Calculated properties

amorphous oxide with a metal composition of In:Ga:Zn = 1:4:1, O atom (bonded to 1 In and 2 Ga; to 2 In and 1 Ga without the defect; 2.58 Å from the defect) at an O vacancy holding two H (charge 0; as two H on metals; the missing O was bonded to 3 Ga; nearest metals Ga at 2.1 Å, Ga at 2.3 Å, Ga at 2.9 Å, Zn at 3.0 Å and Ga at 3.2 Å) by LAK on r2SCAN geometries (remark: such values missed their lab check; a learned potential made the glass; includes a lasting rearrangement of the glass) => electric quadrupole coupling constant C_Q of the O-17 nucleus 3.05 MHz
amorphous oxide with a metal composition of In:Ga:Zn = 3:1:1, O atom (bonded to 4 In; 3.53 Å from the defect) at an O vacancy (charge +2; the missing O was bonded to 4 In; nearest metals In at 2.2 Å, In at 2.5 Å, In at 2.6 Å, In at 2.7 Å and In at 3.1 Å) by LAK on r2SCAN geometries (remark: such values missed their lab check; a learned potential made the glass; the sign means little, as η is near 1) => electric quadrupole coupling constant C_Q of the O-17 nucleus 3.12 MHz
non-crystalline In-Ga oxide of metal composition In:Ga = 1:2, O atom (bonded to 3 In and 1 Ga at 1.89 to 2.23 Å), quenched, defect-free, sample ID 6 by HSE06 on r2SCAN geometries (remark: such values missed their lab check; a learned potential made the glass) => electric quadrupole coupling constant C_Q of the O-17 nucleus 1.47 MHz
non-crystalline In-Zn oxide of metal composition In:Zn = 5:1, O atom (bonded to 4 In at 2.11 to 2.19 Å), quenched, defect-free, sample ID 3 by r2SCAN meta-GGA (remark: such values missed their lab check; a learned potential made the glass; the sign means little, as η is near 1) => electric quadrupole coupling constant C_Q of the O-17 nucleus 1.26 MHz, electric-field-gradient (EFG) asymmetry η 0.97
amorphous oxide with a metal composition of In:Ga:Zn = 2:1:3, O atom (bonded to 2 In and 2 Zn; 3.49 Å from the defect) at interstitial H (charge -1; as a hydroxyl; nearest metals Zn at 2.4 Å, Ga at 2.4 Å, In at 2.6 Å, In at 2.8 Å and Zn at 3.0 Å) by r2SCAN meta-GGA (remark: such values missed their lab check; a learned potential made the glass; metals trap two of the electrons, and in HSE06 such forms are almost never as stable as charge +1) => electric quadrupole coupling constant C_Q of the O-17 nucleus 1.98 MHz, electric-field-gradient (EFG) asymmetry η 0.72
amorphous Ga-Zn oxide (Ga:Zn = 2:1), O atom (bonded to 2 Ga and 2 Zn at 1.93 to 2.08 Å), defect-free, quenched sample 8 by HSE06 on r2SCAN geometries (remark: such values missed their lab check; a learned potential made the glass) => electric quadrupole coupling constant C_Q of the O-17 nucleus 2.58 MHz
non-crystalline In-Zn oxide of metal composition In:Zn = 1:2, O atom (bonded to 2 In and 2 Zn; 3.86 Å from the defect) at interstitial H (charge -1; as a hydroxyl; nearest metals Zn at 2.2 Å, Zn at 2.4 Å, Zn at 2.5 Å, In at 2.7 Å and In at 2.7 Å) by HSE06 on r2SCAN geometries (remark: such values missed their lab check; a learned potential made the glass; metals trap two of the electrons, and in HSE06 such forms are almost never as stable as charge +1; includes a lasting rearrangement of the glass) => electric quadrupole coupling constant C_Q of the O-17 nucleus 2.05 MHz
amorphous In-Ga-Zn oxide (In:Ga:Zn = 5:1:6), O atom (bonded to 2 In and 2 Zn; 2.83 Å from the defect) at an O vacancy holding one H (charge +1; as H on metal; the missing O was bonded to 4 Zn; nearest metals Zn at 1.9 Å, Zn at 1.9 Å, Zn at 1.9 Å, Zn at 2.2 Å and Ga at 3.4 Å) by HSE06 on r2SCAN geometries (remark: such values missed their lab check; a learned potential made the glass; the sign means little, as η is near 1) => electric quadrupole coupling constant C_Q of the O-17 nucleus -4.36 MHz
low-density non-crystalline InGaZnO4 (mass density 4.75 g/cm³), O atom (of a hydroxyl; neighbours Ga at 1.88 Å (which has 4 O), In at 2.14 Å (4 O); H at 0.967 Å; 0.97 Å from the defect) at two interstitial H from a split H2 (charge 0; as one H on metal and a hydroxyl; the metals nearest to either H are Zn at 1.9 Å, In at 1.9 Å, Ga at 2.4 Å, In at 2.5 Å and Zn at 3.2 Å) by HSE06 on r2SCAN geometries (remark: such values missed their lab check; a learned potential made the glass) => electric quadrupole coupling constant C_Q of the O-17 nucleus 7.72 MHz, electric-field-gradient (EFG) asymmetry η 0.69
non-crystalline In-Zn oxide of metal composition In:Zn = 1:3, O atom (bonded to 1 In and 3 Zn; 3.24 Å from the defect) at an O vacancy with one H 3.4 Å away (charge -1; as H on metal; the missing O was bonded to 4 Zn; the metals nearest to the vacant site are In at 1.8 Å, Zn at 1.9 Å, Zn at 1.9 Å, Zn at 2.7 Å and Zn at 3.1 Å) by LAK on r2SCAN geometries (remark: such values missed their lab check; a learned potential made the glass; it may ionize in a larger cell; metals trap two of the electrons, and in HSE06 such forms are almost never as stable as charge +1) => electric quadrupole coupling constant C_Q of the O-17 nucleus 2.94 MHz
amorphous Ga-Zn oxide (Ga:Zn = 1:2), O atom (bonded to 1 Ga and 2 Zn at 1.83 to 1.96 Å) (the higher in coupling of 2 such), defect-free, quenched sample 7 by HSE06 on r2SCAN geometries (remark: such values missed their lab check; a learned potential made the glass) => electric quadrupole coupling constant C_Q of the O-17 nucleus 4.97 MHz
amorphous oxide with a metal composition of In:Ga:Zn = 2:3:1, O atom (bonded to 1 In and 2 Ga; 3.29 Å from the defect) at an O vacancy holding one H (charge +1; as H on metal; the missing O was bonded to 2 In and 2 Ga; nearest metals In at 2.1 Å, Ga at 2.2 Å, Ga at 2.4 Å, In at 2.5 Å and Zn at 2.9 Å) by r2SCAN meta-GGA (remark: such values missed their lab check; a learned potential made the glass) => electric quadrupole coupling constant C_Q of the O-17 nucleus 5.62 MHz, electric-field-gradient (EFG) asymmetry η 0.07
amorphous Ga-Zn oxide (Ga:Zn = 1:5), O atom (bonded to 4 Zn; 3.09 Å from the defect) at interstitial H (charge -1; as a hydroxyl; nearest metals Zn at 2.2 Å, Zn at 2.4 Å, Zn at 2.4 Å, Zn at 2.4 Å and Zn at 2.8 Å) by HSE06 on r2SCAN geometries (remark: such values missed their lab check; a learned potential made the glass; it may ionize in a larger cell; metals trap two of the electrons, and in HSE06 such forms are almost never as stable as charge +1; includes a lasting rearrangement of the glass) => electric quadrupole coupling constant C_Q of the O-17 nucleus 1.07 MHz
non-crystalline In-Ga oxide of metal composition In:Ga = 2:1, O atom (bonded to 3 In at 2.06 to 2.13 Å), quenched, defect-free, sample ID 4 by r2SCAN meta-GGA (remark: such values missed their lab check; a learned potential made the glass) => electric quadrupole coupling constant C_Q of the O-17 nucleus 5.42 MHz, electric-field-gradient (EFG) asymmetry η 0.38
non-crystalline In-Ga oxide of metal composition In:Ga = 3:1, O atom (bonded to 4 In at 2.07 to 2.29 Å), quenched, defect-free, sample ID 8 by HSE06 on r2SCAN geometries (remark: such values missed their lab check; a learned potential made the glass) => electric quadrupole coupling constant C_Q of the O-17 nucleus 2.27 MHz
non-crystalline Ga-Zn oxide of metal composition Ga:Zn = 5:1, O atom (bonded to 2 Ga and 1 Zn at 1.89 to 1.94 Å), quenched, defect-free, sample ID 6 by r2SCAN meta-GGA (remark: such values missed their lab check; a learned potential made the glass) => electric quadrupole coupling constant C_Q of the O-17 nucleus 4.93 MHz, electric-field-gradient (EFG) asymmetry η 0.41
amorphous oxide with a metal composition of In:Ga:Zn = 1:2:1, O atom (bonded to 1 In, 1 Ga and 2 Zn at 1.96 to 2.11 Å), quenched, defect-free, sample ID 8 by HSE06 on r2SCAN geometries (remark: such values missed their lab check; a learned potential made the glass) => electric quadrupole coupling constant C_Q of the O-17 nucleus -1.17 MHz
non-crystalline In-Zn oxide of metal composition In:Zn = 2:1, O atom (bonded to 2 In and 2 Zn; 3.34 Å from the defect) at interstitial H (charge -1; as H on metal; nearest metals In at 2.0 Å, In at 2.1 Å, In at 2.8 Å, In at 3.0 Å and Zn at 3.0 Å) by HSE06 on r2SCAN geometries (remark: such values missed their lab check; a learned potential made the glass; usually not the lowest form at this charge; includes a lasting rearrangement of the glass) => electric quadrupole coupling constant C_Q of the O-17 nucleus 1.83 MHz
amorphous In-Zn oxide (In:Zn = 1:5), O atom (bonded to 4 Zn; 2.50 Å from the defect) at an O vacancy with one H 4.0 Å away (charge -1; as H on metal; the missing O was bonded to 4 Zn; the metals nearest to the vacant site are In at 1.9 Å, Zn at 2.0 Å, Zn at 2.0 Å, Zn at 2.0 Å and In at 3.2 Å) by HSE06 on r2SCAN geometries (remark: such values missed their lab check; a learned potential made the glass; it may ionize in a larger cell; metals trap two of the electrons, and in HSE06 such forms are almost never as stable as charge +1; the sign means little, as η is near 1) => electric quadrupole coupling constant C_Q of the O-17 nucleus -2.74 MHz
non-crystalline In-Zn oxide of metal composition In:Zn = 1:1, O atom (bonded to 4 In; 3.56 Å from the defect) at an O vacancy (charge +2; the missing O was bonded to 2 In and 2 Zn; nearest metals Zn at 2.1 Å, In at 2.3 Å, Zn at 2.5 Å, In at 3.0 Å and In at 3.6 Å) by r2SCAN meta-GGA (remark: such values missed their lab check; a learned potential made the glass; includes a lasting rearrangement of the glass) => electric quadrupole coupling constant C_Q of the O-17 nucleus 2.25 MHz, electric-field-gradient (EFG) asymmetry η 0.69
non-crystalline In-Ga oxide of metal composition In:Ga = 1:1, O atom (bonded to 2 In and 1 Ga; 4.00 Å from the defect) at interstitial H (charge -1; as a hydroxyl; nearest metals In at 2.5 Å, In at 2.5 Å, In at 2.6 Å, In at 2.8 Å and Ga at 3.0 Å) by LAK on r2SCAN geometries (remark: such values missed their lab check; a learned potential made the glass; metals trap two of the electrons, and in HSE06 such forms are almost never as stable as charge +1; includes a lasting rearrangement of the glass) => electric quadrupole coupling constant C_Q of the O-17 nucleus 5.38 MHz
amorphous In-Ga-Zn oxide (In:Ga:Zn = 2:1:2), O atom (bonded to 3 In and 1 Ga; 3.62 Å from the defect) at an O vacancy (charge +2; the missing O was bonded to 2 In and 1 Ga; nearest metals Ga at 2.0 Å, In at 2.2 Å, In at 2.5 Å, Ga at 3.3 Å and Zn at 3.6 Å) by HSE06 on r2SCAN geometries (remark: such values missed their lab check; a learned potential made the glass; includes a lasting rearrangement of the glass) => electric quadrupole coupling constant C_Q of the O-17 nucleus 2.55 MHz
amorphous In-Ga-Zn oxide (In:Ga:Zn = 10:1:1), O atom (bonded to 4 In at 2.12 to 2.24 Å) (the higher in coupling of 2 such), defect-free, quenched sample 5 by r2SCAN meta-GGA (remark: such values missed their lab check; a learned potential made the glass) => electric quadrupole coupling constant C_Q of the O-17 nucleus 1.76 MHz, electric-field-gradient (EFG) asymmetry η 0.39
amorphous oxide with a metal composition of In:Ga:Zn = 3:2:1, O atom (bonded to 3 In and 1 Zn; 3.44 Å from the defect) at interstitial H (charge +1; as a hydroxyl; nearest metals Zn at 2.4 Å, In at 2.6 Å, Zn at 2.8 Å, Ga at 3.2 Å and Ga at 3.4 Å) by HSE06 on r2SCAN geometries (remark: such values missed their lab check; a learned potential made the glass) => electric quadrupole coupling constant C_Q of the O-17 nucleus 3.45 MHz
non-crystalline Ga-Zn oxide of metal composition Ga:Zn = 1:1, O atom (bonded to 4 Zn; 3.37 Å from the defect) at an O vacancy holding one H (charge +1; as H on metal; the missing O was bonded to 1 Ga and 3 Zn; nearest metals Zn at 1.9 Å, Zn at 1.9 Å, Ga at 2.0 Å, Zn at 2.4 Å and Zn at 3.7 Å) by LAK on r2SCAN geometries (remark: such values missed their lab check; a learned potential made the glass) => electric quadrupole coupling constant C_Q of the O-17 nucleus -2.59 MHz
Ga2O3 in the amorphous phase, O atom (bonded to 3 Ga; 3.43 Å from the defect) (the higher in coupling of 2 such) at interstitial H (charge -1; as H on metal; nearest metals Ga at 1.7 Å, Ga at 1.8 Å, Ga at 2.6 Å, Ga at 2.9 Å and Ga at 3.2 Å) by LAK on r2SCAN geometries (remark: such values missed their lab check; a learned potential made the glass; usually not the lowest form at this charge) => electric quadrupole coupling constant C_Q of the O-17 nucleus 4.60 MHz
amorphous oxide with a metal composition of In:Ga:Zn = 4:1:1, O atom (bonded to 2 In and 1 Ga at 1.89 to 2.14 Å), quenched, defect-free, sample ID 5 by HSE06 on r2SCAN geometries (remark: such values missed their lab check; a learned potential made the glass) => electric quadrupole coupling constant C_Q of the O-17 nucleus 5.15 MHz
non-crystalline In-Ga oxide of metal composition In:Ga = 1:5, O atom (bonded to 1 In and 2 Ga; 3.87 Å from the defect) at an O vacancy holding one H (charge -1; as H on metal; the missing O was bonded to 1 In and 2 Ga; nearest metals Ga at 1.7 Å, In at 1.8 Å, Ga at 2.2 Å, Ga at 3.2 Å and Ga at 3.3 Å) by HSE06 on r2SCAN geometries (remark: such values missed their lab check; a learned potential made the glass; metals trap two of the electrons, and in HSE06 such forms are almost never as stable as charge +1; the sign means little, as η is near 1) => electric quadrupole coupling constant C_Q of the O-17 nucleus -5.27 MHz
amorphous oxide with a metal composition of In:Ga:Zn = 1:1:2, O atom (bonded to 1 In, 1 Ga and 1 Zn; to 1 In, 1 Ga and 2 Zn without the defect; 2.54 Å from the defect) at an O vacancy (charge 0; the missing O was bonded to 2 In, 1 Ga and 1 Zn; nearest metals Ga at 1.6 Å, In at 1.9 Å, Zn at 2.3 Å, In at 2.7 Å and Ga at 3.0 Å) by LAK on r2SCAN geometries (remark: such values missed their lab check; a learned potential made the glass; includes a lasting rearrangement of the glass) => electric quadrupole coupling constant C_Q of the O-17 nucleus 4.91 MHz